Calculated properties

TlLi$_2$Cl$_3$, film, in (010) orientation,, approximately 8 Å thick, indexed in the ordered unit cell, with Rb on the outermost Tl sites by DFT (PBEsol) -> CBM depth below vacuum 1.8 eV
Cs$_2$Po$_5$(001) surface in C2/m, thickness t = 10.6 Å by HSEsol -> CBM depth below vacuum 2.9 eV
NaBC in P63/mmc, (11-20) surface, 7.0 Å film by DFT-LDA -> CBM depth below vacuum 2.2 eV
K2Sn3Te5 in C2/m, (100) surface, 6.8 Å film by DFT-LDA -> CBM depth below vacuum 3.4 eV
TaCa$_2$Na$_3$O$_6$(001) surface in Fddd, thickness t = 4.9 Å by r²SCAN+rVV10 -> CBM depth below vacuum 1.1 eV
Cd$_2$Mg$_2$KAs$_3$(11$\bar{2}$0) surface in R$\bar{3}$m, thickness t = 11.0 Å by DFT (PBEsol) -> CBM depth below vacuum 3.8 eV
InZnPS(11$\bar{2}$0) surface in R3m, thickness t = 12.0 Å by HISS -> CBM depth below vacuum 3.6 eV
Zn$_2$MgO$_3$(10$\bar{1}$0) surface in P$\bar{3}$m1, thickness t = 5.2 Å by DFT-LDA -> CBM depth below vacuum 4.9 eV
Hf$_3$S$_2$SeTe$_3$, neutral Se on the Te site in a sheet, 36-atom supercell by HSE06 hybrid DFT (remark: doubtful) -> CBM depth below vacuum 4.6 eV
Mg$_5$S$_4$Se(100) surface in I4/mmm, thickness t = 7.4 Å by HISS -> CBM depth below vacuum 3.0 eV
Bi$_2$PoSe$_2$ in R3m, nanosheet, thickness of 2 layers by optB86b-vdW (remark: doubtful) -> CBM depth below vacuum 5.9 eV
ScSiSe$_3$, Tl at the Si position in a sheet, substituted fraction x = 1/8 by HISS -> CBM depth below vacuum 5.2 eV
SnZnF$_6$(10$\bar{1}$0) surface in R$\bar{3}$, thickness t = 7.6 Å by sX-LDA -> CBM depth below vacuum 6.4 eV
Fe$_2$GeO$_5$(010) surface in Cmcm, thickness t = 9.8 Å by HSE12s (remark: doubtful) -> CBM depth below vacuum 5.6 eV
MoWS$_4$ in Cmm2, nanosheet, thickness of 4 layers by rVV10 -> CBM depth below vacuum 4.4 eV
LuOBr in R$\bar{3}$m, nanosheet, thickness of 2 layers by r²SCAN+D4 -> CBM depth below vacuum 3.2 eV